First-principles data

Q: What does DFT-HSE06 give for BiCsSTe (space group R3m, no. 160)?
A: The average volume per atom is 35.5 Å3/atom.